formula, system, functional, remark, shortest In-Mo distance from the solute [Å], shortest In-O distance from the solute [Å], shortest In-Si distance from the solute [Å], Bader charge of the In solute [e], Voronoi volume of the In solute [Å³]
In at the coincidence interface of Mo(110) with O-terminated α-quartz SiO2(0001), "most stable site, one solute atom per 1.19 nm², matched at 17:6 surface cells, rotated by 4.7°, SiO2 strained by -0.9% and -4.3%", r2SCAN meta-GGA, "an idealized interface, with no sites tried inside the SiO2; the partner has distorted", 2.76, 3.14, 3.45, 0.12, 17.6